crystal; space group; system; method; remark; result
triclinic Fe3Be4Zn5Si6O24; P1, No. 1; -; r2SCAN+U; the magnetic order is undecided; net magnetization 0.29 μB per atom
cubic Cr2Ga3La3O12; Ia-3d, No. 230; -; r²SCAN; -; "shear modulus of elasticity 77 GPa; Young's modulus E 200 GPa"
orthorhombic SnZn2N3; Cmc2_1, No. 36; -; r2SCAN+rVV10; -; calculated bandgap 0.00 eV
trigonal TiGe2O6; P-31m, No. 162; -; r²SCAN; -; "shear modulus of elasticity 149 GPa; Young's modulus E 372 GPa"
hexagonal AuCo2CuO4; P-6m2, No. 187; -; r2SCAN+U; -; B_0 208 GPa
NiGeSi2O7; P1; -; r2SCAN+U; -; atomic volume 10.2 Å³/atom
orthorhombic GaNaK2Sb2; Ibam, No. 72; -; HSE; -; calculated bandgap 1.09 eV
orthorhombic lanthanum ultraphosphate (LaP5O14); Pmna, No. 53; -; r²SCAN; -; "density 3.21 g/cc; decomposition energy (negative if stable) -30 meV atom⁻¹; cohesive energy E_c 5.58 eV per atom"
hexagonal rhodium monoboride (RhB); P6_3/mmc, No. 194; -; first-order quasi-harmonic phonons in HSE06 (with r2SCAN's k-mesh correction); -; "quasi-harmonic atomic volume at room temperature (HSE06) 10.05 Å³/atom; proportion of the positive thermal expansion contribution cancelled by negative-Grüneisen phonons at room temperature in HSE06 0.00 %"
cubic HgNi; Pm-3m, No. 221; -; r²SCAN; -; "shear modulus of elasticity 26 GPa; Young's modulus E 74 GPa"
orthorhombic Y3N2; Pnma, No. 62; -; r2SCAN, from the optical spectrum; -; Drude plasma frequency 2.70 eV
orthorhombic NbSiB; Cmcm, No. 63; -; GGA-PBEsol; -; formation energy per atom -0.69 eV per atom
ruarsite (RuAsS); P21/c; temperature: 300; r2SCAN+rVV10; -; "lattice thermal conductivity along the most conductive direction at room temperature (BTE, r2SCAN) 38.52 W/m·K; mean κ_lat at room temperature with no phonon–isotope scattering (r2SCAN phonon BTE) 36.86 W/m·K; r2SCAN BTE 4ph share of heat-carrying phonon scattering at room temperature 1.6 %; MFP below which phonons contribute 50% of κ_lat at room temperature (r²SCAN, BTE) 125.8 nm; lattice thermal conductivity along the a axis at room temperature from the Boltzmann transport equation with r2SCAN 35.22 W/m·K; lattice thermal cond. κ_latt ∥ b (T = 300 K, r2SCAN, Boltzmann eq.) 32.14 W/m·K"
monoclinic CsSbTe4; C2/c, No. 15; -; HSE; -; calculated bandgap 0.95 eV
monoclinic Ti3AlB6O16; Cm, No. 8; -; r2SCAN+U; the magnetic order is undecided; "largest local moment 0.62 μB; saturation magnetization 0.06 T; energy of the lowest non-ferromagnetic order relative to the ferromagnetic state -0.3 meV per magnetic atom"
YB2C; Pbam; -; r²SCAN; -; formation energy per atom -0.61 eV per atom